GGA-PBEsol gives the (100) surface of ZrGeO4 [I-4m2] (7.7 Å film) an IP of 6.65 eV.
GGA-PBEsol predicts that the (100) surface of rutile GeO2 [P42/mnm] (13.3 Å film) has an IP of 8.29 eV.
r2SCAN+D3(BJ) predicts that a 2D form of SiSSe [P3m1] (1L) (remark: doubtful) has an IP of 6.16 eV.
GGA-PBE gives the (11-20) surface of ZnGeN2 [P3m1] (4.8 Å film) an IP of 5.63 eV.
GGA-PBEsol predicts that the (100) surface of Ba2CdAs2 [Cmc21] (4.6 Å film) has an IP of 2.60 eV.
GGA-PBE predicts that a 2D form of SiP has an IP of 5.83 eV.
LDA predicts that the (11-20) Cd$_{3}$S$_{2}$Se surface [P3m1] (thickness t = 8.5 Å) has an IP of 6.03 eV.
PBEsol+D3 gives the (100) surface of CdHgTe2 [Pmn21] (9.2 Å film) an IP of 5.18 eV.
HSE06 predicts that a 2D form of hafnium zirconium selenide (HfZrSe$_{4}$) has an IP of 6.12 eV.
PBE+D3(BJ) predicts that a sheet of Si2CO2 has an IP of 7.44 eV.
PBE+D3(BJ) gives a sheet of 4H-SnS2 [P63mc] (1 layer) an IP of 6.74 eV. Experimentally, SnS2 (P-3m1) has an ionisation energy of 6.44 eV (single crystal, 300 K, slight surface contamination, possible band bending, XPS).
HSE06@PBE predicts that a 2D form of SnPtSSe$_{3}$ [Pm] (1L) (remark: doubtful) has an IP of 5.85 eV.
PBE+D3(BJ) gives a 2D form of In$_{2}$Sb$_{2}$Se$_{3}$Te$_{3}$ [Cm] (2-layer slab) (remark: doubtful) an IP of 5.36 eV.
r²SCAN gives the (110) surface of Na3Bi [Fm-3m] (10.8 Å film) an IP of 3.32 eV.
GGA-PBEsol gives the (110) surface plane of cesium nickel oxide (Cs$_{2}$NiO$_{2}$) [I4/mmm] (thickness t = 6.2 Å) an IP of 3.54 eV.
PBE+D3(BJ) gives the (10-10) wurtzite LiCl surface (thickness t = 6.8 Å) an IP of 7.75 eV.